1. rhombohedral indium gallium aluminum phosphide (InGaAl2P4) [R3m, rhombohedral], (0001) in-plane biaxial strain of -3%: PET-OMAD-S (machine-learned potential) (remark: without LO-TO splitting) highest zone-center phonon 465 cm-1
2. tetragonal strontium titanium tin oxide (SrTi2SnO6) [P4/mmm, tetragonal], at a pressure of 4.5 GPa: DFT-r2SCAN change in volume -2.228 %
3. trigonal indium aluminum phosphide (InAlP2) [P3m1, trigonal], uniaxial strain ε = +3% along [1-100]: SevenNet-l3i5 (machine-learned potential) energy relative to the unstrained cell 6.322 meV/atom, uniaxial stress, positive in tension 2.950 GPa
4. orthorhombic scandium tantalum indium arsenide (ScTaInAs) [Pmmn, orthorhombic]: DFT-r2SCAN formation energy -0.37 eV/atom
5. tetragonal barium strontium zirconium oxide (BaSrZr2O6) [P4/mmm, tetragonal], (001) plane strained biaxially by +1.5%, remaining dimensions unchanged: rigid-ion Morse (force field) energy relative to the unstrained cell 8.921 meV/atom, mean in-plane stress, positive in tension 6.245 GPa
6. hexagonal BAs [P63/mmc, hexagonal]: rev-vdW-DF2 (remark: doubtful) elastic constant C44 6.31 GPa, Poisson's ratio (Hill average) 0.230 [measured: BAs (cubic, F-43m): Poisson's ratio = 0.22]
7. B13N2 [R-3m]: DFT-r2SCAN density of states within about 0.4 eV of the Fermi level 0.179 states/eV per atom
8. orthorhombic barium cadmium nickel oxide (BaCdNi4O8) [Imm2, orthorhombic]: PBE+U formation energy -1.23 eV/atom